Calculated properties

r²SCAN run on Ag2NiTi2S6 (P-31m) finished: K0 = 69 GPa
r2SCAN+U run on MgGaCrO4 (P4_122) finished: per-atom electron population of the occupied Ga(4s) states = 0.5, centre of gravity of the occupied Ga 4s states with respect to the top of the valence band = -6.02 eV, per-atom electron population of the occupied Ga(4p) states = 0.7, centre of gravity of the occupied Ga 4p states with respect to the top of the valence band = -4.29 eV, per-atom electron population of the occupied Cr(3d) states = 4.1, centre of gravity of the occupied Cr 3d states with respect to the top of the valence band = -1.74 eV
r2SCAN+U run on YMo2F11 (Ibam) finished: spacing between the uppermost valence band and the next one of like spin = 0.00 eV
r²SCAN run on ZrTi2Pd4As4 (Pm) finished: ωp = 0.87 eV, root-mean-square Fermi velocity = 1.87 ×10⁵ m/s, λ × ρ0 = 137 ×10⁻¹⁶ Ω m², lowest Drude plasma frequency = 0.63 eV, ħω_p (max) = 0.97 eV, resistivity scaling figure of merit ρλ for the best axis = 103 ×10⁻¹⁶ Ω m²
r²SCAN run on NiIrGa (Cm) finished: bulk resistivity times mean free path along the axis where the product is largest = 18.8 ×10⁻¹⁶ Ω m², spin polarization P of the electric current = 63 %
r²SCAN run on ScPd6Sb (P4/mmm) finished: single-crystal elastic constant C11 = 258 GPa, single-crystal elastic constant C12 = 99.2 GPa, single-crystal elastic constant C13 = 131 GPa, single-crystal elastic constant C33 = 221 GPa, single-crystal elastic constant C44 = 78.6 GPa, single-crystal elastic constant C66 = 28.3 GPa
r²SCAN run on BaPt6Al12 (R-3m) finished: ΔHf = -0.90 eV/atom
r2SCAN+U run on Li4NiOsO6 (C2) finished: max. atomic-sphere spin moment ms = 1.62 μB
r2SCAN+rVV10 run on K2UPuS4 (P2/m) finished: magnetization M = 1.00 Bohr magnetons per atom
r2SCAN+U run on Cs2NiIrO6 (P-3m1) finished: average Cs Bader charge = 0.91 e, average Ni Bader charge = 1.46 e, average Ir Bader charge = 2.17 e, average O Bader charge = -0.91 e
r²SCAN run on NbAsO4 (P-1) finished: single-crystal elastic constant C44 = 27.8 GPa, single-crystal elastic constant C55 = 36.2 GPa, single-crystal elastic constant C66 = 54.2 GPa, single-crystal elastic constant C14 = 7.0 GPa, single-crystal elastic constant C15 = 8.1 GPa, single-crystal elastic constant C16 = 3.8 GPa
r²SCAN run on Y2Au3Al4Si2 (Cmmm) finished: per-atom electron population of the occupied Si(3p) states = 3.0, centre of gravity of the occupied Si 3p states with respect to the Fermi energy = -3.67 eV
r2SCAN+rVV10 shifted to the HSE06 gap run on In2SeS (R3m) finished: n∞ = 3.48, electronic part of the relative permittivity (εel) = 12.1, refractive index at 589 nm = 4.69, birefringence in the long-wavelength limit = 0.418, birefringence value (Δn) at λ = 589 nm = 0.940, direct optical absorption onset E_onset at 1 μm⁻¹ = 1.28 eV
r²SCAN run on Na2LiInF6 (P2_1/c) finished: E above hull = 14 meV/atom, E_coh per atom = 4.11 eV/atom, ρ_calc = 3.90 g/cm³
r²SCAN run on NiInS2 (Cc) finished: G = 18.4 GPa, Young's modulus = 50.7 GPa, Poisson's ratio = 0.38, ρ_calc = 4.79 g/cm³, bulk modulus −V(∂P/∂V) = 70.2 GPa, elastic anisotropy index Aᵁ = 3.5
r²SCAN run on Pr12Re5C15 (P-62m) finished: real part of the relative permittivity at 633 nm = 8.1, Im(ε) at 633 nm = 15
r2SCAN+U run on BiCrWO6 (P4_2nm) finished: K0 = 182 GPa
r²SCAN run on MgPdZn (Cmcm) finished: average Mg Bader charge = 1.57 e, average Pd Bader charge = -1.49 e, average Zn Bader charge = -0.09 e
r²SCAN run on InAlP2 (I-42d) finished: average In Bader charge = 0.97 e, average Al Bader charge = 2.19 e, average P Bader charge = -1.58 e
r²SCAN run on LaMnIn5 (P4/mmm) finished: K0 = 54 GPa
r2SCAN+U run on Ba3Hf2VO9 (C2/m) finished: E above hull = 33 meV/atom, ρ_calc = 7.74 g/cm³, formation energy with SOC = -3.446 eV/atom
r²SCAN run on TaMnRuIr (F-43m) finished: ΔHf = -0.56 eV/atom
r²SCAN run on CeMnNi4 (F-43m) finished: real part of the relative permittivity at 633 nm = -5.8, Im(ε) at 633 nm = 29
r²SCAN run on Y3Pt12Zn (P4/mmm) finished: cell volume per atom = 16.6 Å³/atom